At the r2SCAN+D3(BJ)-ATM level, the (11-20) facet of Ra2AsI [R-3m, rhombohedral] (9.8 Å thick) shows a calculated smallest direct gap of 1.160 eV. At the r²SCAN level, an arsenic substitutional on germanium (As_Ge) in post-perovskite magnesium metagermanate [Cmcm, orthorhombic] (1-in-6 replacement) shows a lattice constant a of 2.835 Å, a lattice constant b of 9.387 Å, a lattice constant c of 6.976 Å, a mean distance from the doped site to its 6 nearest neighbours of 1.982 Å and a change in volume per atom of 2.060 %. According to SOGGA, the (100) facet of ordered CdS0.8Se0.2 [I-4, tetragonal] (18.6 Å thick) has a calculated band gap of 0.7 eV. At the GGA-PBEsol level, ordered ZnS0.6Se0.4 [C2, monoclinic] shows a static dielectric constant of 10. According to N12, a sheet of SbTeBr [P3m1] (1 layer) has a hole mass (harmonic mean over directions) of 0.835 m_e. According to EAM (force field), the (0001) facet of Al2CoFe4 [R-3m, rhombohedral] (5.8 Å thick) has a surface energy of 2.0 J/m2. According to optB86b-vdW, the (100) facet of GaIrSc [Pnma, orthorhombic] (9.5 Å thick) has a density of states within about 0.2 eV of the Fermi level of 0.652 states/eV per atom. According to r²SCAN, SnSi8C [Cm, monoclinic] has a density of states within about 0.4 eV of the Fermi level of 0.116 states/eV per atom. At the r²SCAN level, a manganese substitutional on nickel (Mn_Ni) in NiRh2YB [P2/m, monoclinic] (1-in-6 replacement) shows a density of states within about 0.4 eV of the Fermi level of 0.201 states/eV per atom, a spin polarisation near the Fermi level of -39.69 %, a net spin moment of the cell of 3.011 μB and a largest spin moment on one atom of 3.017 μB. At the GGA-PBEsol level, Ga3Al2N2Sb3 [Cm] shows a bulk modulus of 70 GPa. According to r²SCAN, the (100) facet of VTi2Si2 [P4/mbm, tetragonal] (6.4 Å thick) has a density of states within about 0.2 eV of the Fermi level of 0.458 states/eV per atom, a spin polarisation near the Fermi level of -27.83 % and a largest spin moment on one atom of 2.083 μB. At the r²SCAN level, an antimony substitutional on tellurium (Sb_Te) in ordered PbSe0.5Te0.5 [Pmmn, orthorhombic] (1-in-8 replacement) shows a lattice constant a of 4.405 Å, a lattice constant b of 7.689 Å, a lattice constant c of 7.634 Å, a mean distance from the doped site to its 6 nearest neighbours of 3.169 Å and a change in volume per atom of -0.818 %.